Computed values

1. a single P adatom on bare InP(110): transition-state theory on PBEsol with r2SCAN+rVV10's prefactor (remark: the same calculation in r2SCAN+rVV10 missed its lab check on barriers) jump rate per path along the easiest diffusion direction at 25 °C 6500 s⁻¹, jump rate per path along the easiest diffusion direction at 100 °C 440000 s⁻¹, jump rate per path along the easiest diffusion direction at 250 °C 5.4e+07 s⁻¹, jump rate per path along the easiest diffusion direction at 400 °C 7.8e+08 s⁻¹
2. a-SiOCN containing 11 at.% H (Si<sub>40</sub>O<sub>40</sub>N<sub>18</sub>C<sub>10</sub>H<sub>14</sub> cell), reaction Si-C + HF → Si-F + H-C of one molecule with one Si-C bond, at one 1.84 Å bond picked for a low transition state, with the attacked Si bonded to 2 O, 1 N and 1 C, and the leaving C to 4 Si at angles of 96°, 103° and 119° to the bond: r2SCAN+rVV10 (remark: this method missed its lab check on reaction energies; the glass is a bond-switching model) reaction energy relative to the gas-phase molecule and the pristine glass (negative = exothermic) -1.39 eV
3. polar orthorhombic (Pca21) HfO<sub>2</sub> with Mn on 9.38% of the cation sites and compensating vacancies on 4.69% of the O sites, zero stress, single Hf<sub>29</sub>Mn<sub>3</sub>O<sub>61</sub> SQS, lowest-energy unconstrained switching path found, 32 f.u. reversed: HSE06 on r2SCAN+rVV10 geometries (remark: not checked against measurements; the polar phase is strongly distorted) transition-state energy for polarization switching, relative to the initial polar state 54.1 meV per formula unit
4. gas-phase reaction V(OtBu)4 + H2O → V(OH)(OtBu)3 + tBuOH: PBE0-D3(BJ) (remark: not checked against measurements) ΔH<sub>rxn</sub> at 298 K 21.4 kJ mol⁻¹, ΔS<sub>rxn</sub> at 298 K and 1 bar 51 J/(mol K)
5. Al(N(CH3)2) adsorbed on Al-terminated Al3Ta(110): RPBE//rev-vdW-DF2 (remark: the same calculation in rev-vdW-DF2 missed its lab check) E<sub>form</sub> using solid Al and CH<sub>4</sub>, NH<sub>3</sub> and H<sub>2</sub> gases as references 2.28 eV
6. polar orthorhombic (Pca21) Hf<sub>0.5</sub>Zr<sub>0.5</sub>O<sub>2</sub> with Gd on 6.25% of the cation sites and compensating vacancies on 1.56% of the O sites, (001) epitaxial film, +3% biaxial strain, alloy modeled by one Hf<sub>15</sub>Zr<sub>15</sub>Gd<sub>2</sub>O<sub>63</sub> SQS: LDA (remark: not checked against measurements) a 5.369 Å, unit-cell edge b 5.166 Å, c lattice parameter 4.949 Å
7. the gas-phase ligand exchange AlH(CH3)2 + SiH2I2 → AlH(CH3)I + SiH2ICH3: PBE0-D3(BJ)//ωB97X-D3(BJ) (remark: not checked against measurements) ΔH‡ (298 K, singlet path, vs. separated reactants) 58.0 kJ mol⁻¹
8. a-In-Ga-O (cation ratio In:Ga = 2:1), O atom (bonded to 2 In and 2 Ga; to 1 In and 2 Ga without the defect; 2.56 Å from the defect) at an O vacancy holding one H (charge +1; as H on metal; the missing O was bonded to 2 In and 1 Ga; nearest metals In at 2.0 Å, In at 2.1 Å, Ga at 2.8 Å, In at 3.1 Å and Ga at 3.2 Å): r2SCAN (remark: not checked against measurements; a learned potential made the glass; includes a lasting rearrangement of the glass; without the cell's charged background, about 0.2 eV higher per unit of positive charge; with the core hole its sign may differ) O 1s binding energy shift in the initial-state approximation, relative to the O mean in the pristine film -0.61 eV, initial-state O 1s core-level binding energy shift relative to the same atom in the defect-free structure 0.14 eV
9. HfO<sub>2</sub>(-111) (monoclinic, hydroxylated, 2.3 terminal OH nm⁻² + 2.3 bridging OH nm⁻²), surface Hf atom (bonded to 6 O, and to I of the adsorbate; 1.5 Å below the adsorbate-free surface's top heavy atom) beside reacted HI (split into I (on Hf) and H (on O)), coverage = 0.76/nm2: r2SCAN ΔSCF on r2SCAN+rVV10 geometries (remark: its lab check passed, but had no case like this; its calibration, in a metal, may not carry over; other products may be lower; less sure for a transition metal in a compound) binding energy E<sub>b</sub> of the hafnium 4f7/2 level with respect to the vacuum level of the surface without adsorbates (calibrated to one measured line) 21.34 eV
10. reaction dmbd* + O* → CH3C(CH2)C(CH2)CH2* + OH* on Ru(10-15), dmbd: 2,3-dimethylbutadiene: harmonic transition-state theory on r2SCAN+rVV10//rev-vdW-DF2 (remark: the same calculation in rev-vdW-DF2 missed its lab check on barriers) log10 of the site-normalized forward rate constant in s⁻¹ at unit coverages, 200 °C -4.9, log10 of the site-normalized forward rate constant in s⁻¹ at unit coverages, 300 °C -1.9, log10 of the site-normalized forward rate constant in s⁻¹ at unit coverages, 400 °C 0.3, lg(k<sub>rev</sub>/s⁻¹) at 300 °C, site-normalised, unit coverages -0.8
11. the gas-phase dissociation PO2I → POI + O: r2SCAN-D4//ωB97X-D3(BJ) (remark: not checked against measurements) energy required to break the bond at T = 0 K 5.14 eV
12. O vacancy near the interface of orthorhombic Hf<sub>0.5</sub>Zr<sub>0.5</sub>O<sub>2</sub>(100) on amorphous SiO<sub>2</sub>, interface 2 + 5.7 Å into o-Hf<sub>0.5</sub>Zr<sub>0.5</sub>O<sub>2</sub>, 2 hafnium + 1 zirconium neighbours: HISS (remark: one site in one model; a metastable level in HSE06; the defect moves or rebonds away from this site; a nearby site is lower; a lower state of another sort isn't counted; the same calculation in HSE06 missed its lab check) CTL (+2/+1) relative to the o-Hf<sub>0.5</sub>Zr<sub>0.5</sub>O<sub>2</sub> VBM 5.89 eV